First-principles data

r²SCAN run on MoNb2Ba2KO9 in P-3m1 finished: volumetric mass density = 6.10 g/cm3, decomposition energy ΔEd (compound minus competing phases) = -8 meV per atom, atomization energy per atom = 6.15 eV atom⁻¹
r²SCAN run on SnVNbTi in Pmmm finished: volumetric mass density = 7.33 g/cm3, decomposition energy ΔEd (compound minus competing phases) = 97 meV per atom, atomization energy per atom = 4.97 eV atom⁻¹, N(EF) = 0.96 per eV per atom
r²SCAN run on CoFe3Ta2 in P6_3/mmc finished: volumetric mass density = 12.20 g/cm3, decomposition energy ΔEd (compound minus competing phases) = 44 meV per atom, atomization energy per atom = 5.87 eV atom⁻¹, N(EF) = 1.00 per eV per atom
r²SCAN run on BaCa2MnPHF4 in R-3m finished: volumetric mass density = 3.74 g/cm3, decomposition energy ΔEd (compound minus competing phases) = 93 meV per atom, atomization energy per atom = 4.68 eV atom⁻¹